Within HSE06 hybrid DFT, H interstitial in amorphous In-Sn-Zn-O (In:Sn:Zn = 4:1:1) (average over sites) (remark: a learned potential made the glass; not checked against measurements; some of its traps are shallow in r2SCAN, and may ionise in a larger cell) is found to have an energy of a hydroxyl group with two neighbouring trapped electrons, referenced to the hydride (net charge -1) of -0.55 eV.